| compound | symmetry | case | theory | remark | highest phonon wavenumber at q = 0 (without LO–TO splitting) [cm-1] |
|---|---|---|---|---|---|
| Ti3NbNi2 | P4/mmm | - | GGA-PBEsol | without LO-TO splitting | 300 |
| IrB | P63/mmc | - | PBEsol+SOC | without LO-TO splitting | 667 |
| Sn$_{2}$InAu | P4mm | - | HSE | doubtful: it relaxed to a cell whose proportions differ from the given one's by over 8%; without LO-TO splitting | 108 |
| Ca2RuGaN | P4/mmm | - | GGA-PBEsol | without LO-TO splitting | 733 |
| rock-salt MgSe | Fm-3m | +5.4% [110]/[001] shear strain | HSE | without LO-TO splitting | 182 |
| Si3GeO8 | Pmmm | - | r²SCAN | without LO-TO splitting | 946 |
| SnIrZrLi | F-43m | - | vdW-DF-cx | without LO-TO splitting | 396 |
| BiSeCl | P6$_{3}$mc | - | rev-vdW-DF2 | without LO-TO splitting | 208 |